DFT results

Crystal  Symmetry  Theory  Result
C15 ScAl₂  -  PBEsol  volume per atom 17.8 Å³ per atom
monoclinic Al₂TaC₂  C2/c  r²SCAN  bulk modulus 181 GPa